| crystal | space group | theory | computed band-gap energy [eV] |
|---|---|---|---|
| WMoSe6 | P3m1 | HSE06 | 0.00 |